LuAl [Pm-3m, no. 221] (uniaxial strain ∥ [001]: +1.6%, transverse dimensions constant) was studied in PBEsol, where its density of states within about 0.2 eV of the Fermi level equals 0.416 states/eV per atom, its mean Fermi velocity equals 6.374 10⁵ m/s, its energy relative to the unstrained cell equals 1.394 meV/atom and its uniaxial stress, positive in tension equals 1.323 GPa. Hf3Sn [P63/mmc] was studied in PBEsol+SOC, where its density of states within about 0.2 eV of the Fermi level equals 0.780 states/eV per atom. Within HSE06, Sc2Se [I4/mmm] is found to have a density of states within about 0.2 eV of the Fermi level of 0.638 states/eV per atom. TiMo2TaSi4 [Pmm2] (-3% uniaxial strain along [010]) was studied in LAK, where its density of states within about 0.2 eV of the Fermi level equals 0.442 states/eV per atom. CaAgCuSi2 [I-4m2, no. 119] (under 1.5 GPa pressure) was studied in LDA, where its density of states within about 0.2 eV of the Fermi level equals 0.267 states/eV per atom. Within r2SCAN, Ta2MoSi6 [C222, no. 21] is found to have a density of states within about 0.2 eV of the Fermi level of 0.279 states/eV per atom. Within OFR2, MgGa2Ge [P4/mmm, no. 123] (remark: doubtful: it relaxed to a cell whose proportions differ from the given one's by over 8%) is found to have a density of states within about 0.2 eV of the Fermi level of 0.408 states/eV per atom and a mean Fermi velocity of 10.01 10⁵ m/s. La4CuIn3 [Pmm2, no. 25] was studied in HSE06, where its density of states within about 0.2 eV of the Fermi level equals 0.706 states/eV per atom. Within PBEsol, Sc2Co3Ga [R-3m, no. 166] is found to have a density of states within about 0.2 eV of the Fermi level of 1.220 states/eV per atom. Within r2SCAN+SOC, TaZrCGe [P-6m2, no. 187] is found to have a density of states within about 0.2 eV of the Fermi level of 0.493 states/eV per atom. Ti2SnSe6 [P-3m1, no. 164] was studied in LDA (VWN), where its density of states within about 0.2 eV of the Fermi level equals 0.255 states/eV per atom. FeNi4Ge3 [P4/mmm] was studied in HSE06, where its density of states within about 0.2 eV of the Fermi level equals 0.250 states/eV per atom, its spin polarisation near the Fermi level equals 3.04 % and its largest spin moment on one atom equals 3.404 μB. Sn2V2CGe3 [Pmm2] (on the lattice of Sn2Si2CGe3) was studied in HSE06 (remark: doubtful: the cell isn't fully relaxed), where its density of states within about 0.2 eV of the Fermi level equals 0.306 states/eV per atom, its spin polarisation near the Fermi level equals -3.86 % and its largest spin moment on one atom equals 2.439 μB. Within r2SCAN, Zn2IBr3 [P-4m2, no. 115] is found to have a density of states within about 0.2 eV of the Fermi level of 0.123 states/eV per atom. ZrGaIn2 [I4/mmm, no. 139] was studied in r2SCAN, where its density of states within about 0.2 eV of the Fermi level equals 0.284 states/eV per atom and its mean Fermi velocity equals 7.679 10⁵ m/s. ScHfMo4 [F-43m, no. 216] (under 2.5 GPa pressure) was studied in LDA, where its density of states within about 0.2 eV of the Fermi level equals 0.712 states/eV per atom. TaW2MoP4 [Pmm2, no. 25] was studied in optB88-vdW, where its density of states within about 0.2 eV of the Fermi level equals 0.471 states/eV per atom. MoVB4 [P6/mmm] was studied in r2SCAN, where its density of states within about 0.2 eV of the Fermi level equals 0.381 states/eV per atom, its Drude plasma energy (mean over directions) equals 6.815 eV, its Drude plasma energy (in the basal plane) equals 6.510 eV, its Drude plasma energy (along c) equals 7.388 eV, its resistivity times mean free path, ρλ (mean over directions) equals 6.814 10⁻¹⁶ Ω m² and its resistivity times mean free path, ρλ (in the basal plane) equals 7.399 10⁻¹⁶ Ω m². ScPtCu [Cmcm, no. 63] was studied in N12, where its density of states within about 0.2 eV of the Fermi level equals 0.593 states/eV per atom. Within optB86b-vdW, MoNiSi [Imma, no. 74] is found to have a density of states within about 0.2 eV of the Fermi level of 0.643 states/eV per atom. Within optB88-vdW, MgSc2In [Cmcm] is found to have a density of states within about 0.2 eV of the Fermi level of 0.809 states/eV per atom. InP [I4/m] was studied in LDA, where its density of states within about 0.2 eV of the Fermi level equals 0.398 states/eV per atom. Within r2SCAN+D3(BJ)-ATM, ZrAgGa [I4mm] is found to have a density of states within about 0.2 eV of the Fermi level of 0.370 states/eV per atom, a mean Fermi velocity of 5.580 10⁵ m/s, a Drude plasma energy (mean over directions) of 4.366 eV, a Drude plasma energy (in the basal plane) of 4.665 eV, a Drude plasma energy (along c) of 3.695 eV and a resistivity times mean free path, ρλ (mean over directions) of 16.26 10⁻¹⁶ Ω m². Sr2AuSb [P4/mmm] was studied in PBEsol+D3(BJ), where its density of states within about 0.2 eV of the Fermi level equals 0.309 states/eV per atom and its mean Fermi velocity equals 6.382 10⁵ m/s. PdInBi [P6_3mc, no. 186] was studied in WC, where its density of states within about 0.2 eV of the Fermi level equals 0.509 states/eV per atom. BaHfP2 [R-3m, no. 166] was studied in LDA, where its density of states within about 0.2 eV of the Fermi level equals 0.198 states/eV per atom and its mean Fermi velocity equals 5.721 10⁵ m/s. Within AM05, Sc2HfN2 [Immm, no. 71] is found to have a density of states within about 0.2 eV of the Fermi level of 0.497 states/eV per atom. Within PBEsol, LaZrC [Pmmn, no. 59] is found to have a density of states within about 0.2 eV of the Fermi level of 0.844 states/eV per atom, a shear modulus (Hill average) of 30.05 GPa, a Young's modulus (Hill average) of 75.11 GPa, a resistivity times mean free path, ρλ (mean over directions) of 16.66 10⁻¹⁶ Ω m², a Poisson's ratio (Hill average) of 0.250 and a longitudinal speed of sound in a polycrystal of 3.796 km/s. Within PBEsol, LaIrZn [P-6m2] (+0.8% uniaxial strain along [1-100]) is found to have a density of states within about 0.2 eV of the Fermi level of 0.465 states/eV per atom, a mean Fermi velocity of 4.198 10⁵ m/s, an energy relative to the unstrained cell of 0.066 meV/atom and a uniaxial stress, positive in tension of 0.025 GPa. PbGe9 [Cm, no. 8] was studied in r2SCAN+rVV10, where its density of states within about 0.2 eV of the Fermi level equals 0.029 states/eV per atom. SnSiC [P-3m1, no. 164] (under uniaxial strain of +3% in the [1-100] direction) was studied in rVV10, where its density of states within about 0.2 eV of the Fermi level equals 0.106 states/eV per atom. Within PBEsol, LuMo5 [P4/mmm, no. 123] (using the LaMo5 cell parameters) is found to have a density of states within about 0.2 eV of the Fermi level of 0.842 states/eV per atom.